First-principles data

1. HfZrSe6 (P-1, triclinic): LDA (remark: doubtful: it includes the strain energy of another functional's geometry) energy of mixing from HfSe3 and ZrSe3 in the P21/m structure 0.038 meV/atom